Calculated properties

Crystal; System; Theory; Remark; Result
F dopant at the O site of amorphous In-Ga-O with cation ratio In:Ga = 1:2; at an O site originally bonded to Ga at 1.85 Å, In at 2.12 Å, In at 2.19 Å, Ga at 2.21 Å, Fermi level at the conduction band minimum, against ½F2 and ½O2; HISS; "a learned potential made the glass; not checked against measurements; one site in one model; the ion has left its site, so it's more like an interstitial near a neutral vacancy"; energy required to form the defect in charge state -1 0.71 eV
F_i in a-In-Ga-Zn-O (In:Ga:Zn = 2:3:1); at a site where it rests at charge -1 as a fluoride ion, with F bonded to Ga at 1.91 Å, Zn at 2.02 Å, Zn at 2.05 Å, Fermi level at the conduction band minimum, against ½F2; DFT-r2SCAN; "a learned potential made the glass; not checked against measurements; one site in one model"; energy required to form the defect in charge state -1 -3.42 eV
N dopant at the O site of amorphous In-Ga-O with cation ratio In:Ga = 2:1; at an O site originally bonded to In at 2.08 Å, In at 2.14 Å, In at 2.15 Å, In at 2.40 Å, Fermi level at the conduction band minimum, against ½N2 and ½O2; HSE06 (relaxed in HSE06); "a learned potential made the glass; not checked against measurements, and a related check on crystals missed; one site in one model"; "energy required to form the defect in charge state +1 6.02 eV; energy required to form the defect in charge state 0 4.78 eV; energy required to form the defect in charge state -1 4.11 eV"
SiHF adsorbed on the Rh (111) facet; -; r²SCAN+rVV10//rev-vdW-DF2; "the same calculation in rev-vdW-DF2 missed its lab check; the slab's lower magnetic state isn't used"; formation energy w.r.t. HF(g) + SiH4(g) + H2(g) -2.96 eV
CNH2 adsorbed on Si/Ti-terminated C54-TiSi2(131) (axes a < b < c); -; rev-vdW-DF2; this method missed its lab check; formation energy w.r.t. CH4(g) + NH3(g) + H2(g) 0.81 eV
CH2C(C)O adsorbed on Mo(110); -; optB88-vdW//rev-vdW-DF2; the same calculation in rev-vdW-DF2 missed its lab check; formation energy w.r.t. CH4(g) + H2O(g) + H2(g) 2.08 eV
RuO(C2H4)F3 adsorbed on Ru(0001); -; rev-vdW-DF2; this method missed its lab check; formation energy with Ru(s), CH4(g), HF(g), H2O(g) and H2(g) as reference species 1.42 eV
fluorine substituting for oxygen in amorphous InGaZnO4 with a low density of 5.53 g/cm³; at an O site originally bonded to Zn at 1.84 Å, Zn at 1.87 Å, In at 2.11 Å, Fermi level at the conduction band minimum, against ½F2 and ½O2; HISS; "a learned potential made the glass; not checked against measurements; one site in one model; may include the glass's own relaxation; the ion has left its site, so it's more like an interstitial near a neutral vacancy"; energy required to form the defect in charge state -1 -0.46 eV